Compound & Space group & Case & Functional & Remark & Result & measured \\
\hline
VPd2NiGe2 & P-4m2 & - & PBEsol & - & magnetic moment 0.37 μB per atom & - \\
AlPt₅ & P4/mmm, No. 123 & - & r2SCAN & - & formation energy -0.42 eV atom⁻¹ & - \\
CuPd₂Sc₃ & P3̄m1, No. 164 & (101̄0) slab, d_slab = 11.9 Å & r²SCAN+SOC & - & electronic density of states near the Fermi level (within about 0.2 eV) 0.704 states/eV per atom & - \\
Cd₂In₃P₃Se₃Zn & Cm, No. 8 & - & r2SCAN & - & ΘD (elastic) 255.9 K & - \\
Al₂CuSc₃ & P4/mmm, No. 123 & - & HSE06 & - & calculated bandgap energy 0.00 eV & - \\
MgIrGe & P4/nmm & (001) surface, 12.3 Å film & PBEsol & - & vacuum work function 3.48 eV & - \\
Nb3In & Pm-3n & - & HSE03 & - & electronic density of states near the Fermi level (within about 0.4 eV) 1.127 states/eV per atom & - \\
Mg4Ac4Ge4I3Br & Pm & - & B3PW91 & doubtful: it includes the strain energy of another functional's geometry & ΔE_mix vs. R3̄m MgAcGeBr and R3̄m MgAcGeI 0.235 meV atom⁻¹ & - \\
Hf2TaNbC4 & I4/mmm & neutral N interstitial, 32-atom cell, from the pure elements & r2SCAN & - & E_f 3.55 eV & - \\
NbV₂ & Fd3̄m, No. 227 & Mo_Nb, 1 of 8 replaced & r2SCAN & - & electronic density of states near the Fermi level (within about 0.4 eV) 1.216 states/eV per atom & - \\
BaCaCdAs2 & Cmc21 & - & TASK & - & effective mass of electrons 0.36 m_e & - \\
Hf₃SSe₇Sn & P3m1, No. 156 & V_Se[0] (site 3 of 7), supercell of 36 atoms & rVV10 & doubtful: the moment doesn't fit the electron count, so bands are partly filled on this k-mesh & cell spin magnetic moment 1.744 μ_B; maximum site-projected spin moment 0.250 μ_B & - \\
Br₃Pt & C2/c, No. 15 & - & PBEsol & - & formation energy -0.43 eV atom⁻¹ & Br3Pt (R-3): formation enthalpy = -129 kJ/mol \\
Mo2PtC & P-3m1 & - & r2SCAN & - & electronic density of states near the Fermi level (within about 0.4 eV) 0.672 states/eV per atom & - \\
O₈Ru₃Ti & P2/m, No. 10 & Ti_Ru[0] (site 2 of 2), supercell of 48 atoms & r2SCAN & - & electronic density of states near the Fermi level (within about 0.4 eV) 0.607 states/eV per atom & - \\
BF₆K₂ & Cm, No. 8 & - & PBEsol & - & mean atomic volume 15.0 A^3/atom & - \\